First-principles data

MnRuO3 (R3c) (+2% biaxial strain in the (0001) plane) was studied in DFT-PBE, where its strain normal to the (0001) plane equals -2.529 %. Within DFT-PBEsol, ScTaMn₄ (P6̄m2, #187) ((0001) plane strained biaxially by +2.4%) is found to have a strain normal to the (0001) plane of -2.376 %.